Simulation summary

At the r²SCAN+rVV10 level, the reaction SiH2Cl2(g) → SiH2Cl* + Cl* (dissociative adsorption; SiH2Cl goes to the Ge rest atom and Cl to the Ge adatom) at an adatom and the nearest rest atom (bare Ge and bare Ge) on clean Ge(111)-2x2, adatom model (surface cell area 1.66 nm²) shows a TS distance between the Si and Ge atoms that become bonded of 2.54 Å, a TS distance between the Cl and Ge atoms that become bonded of 2.63 Å, a d(Si–Cl) at the TS (bond cleaved) of 2.38 Å and a lower bound on ν<sub>imag</sub> at the transition state of 124 cm⁻¹.